Calculated properties

r2SCAN run on triclinic lanthanum gallium hafnium oxide La₇Ga₁₆HfO₃₆ (P1) finished: volume = 12.9 Å³/atom